Computed values

InTaS2 in P-6m2 / r²SCAN+rVV10 / average volume per atom: 20 A^3/atom
BaAl2O(BO3)2 in Cm, no spin / r2SCAN meta-GGA / E_f: -3.0 eV per atom
dicalcium cuprate in Pmmm / r2SCAN meta-GGA / net magnetization: 0.0 μB/atom
ScVIr2 in I4/mmm / DFT (PBE) / net magnetization: 0.0 μB/atom